First-principles data

At the rev-vdW-DF2 level, a sheet of Hf2Zr3S7Se3 (space group Cm) (2 layers) (remark: doubtful) shows an ionisation energy of 6.23 eV. According to DFT-PBEsol, the point defect V_{Hg}⁰ (next to 4 Te) in ordered HgS0.2Se0.2Te0.6 (space group Cm, no. 8) (pure-element reservoirs, 30-atom supercell) has an E_form of 1.30 eV.